DFT results

Calculations on the point defect Ca_i in beta-Ca2SiO4 with r2SCAN with HSE06 band edges yield a zero phonon line (hole capture at charge 0) of 5.22 eV, a relaxation energy (hole capture at charge 0) of 2.73 eV, a mean phonon energy (hole capture at charge 0) of 45 meV, a lower bound on the Huang Rhys factor (hole capture at charge 0) of 60.8, a classical barrier to nonradiative capture (hole capture at charge 0) of 0.57 eV and an emission peak if radiative (hole capture at charge 0) of 2.49 eV.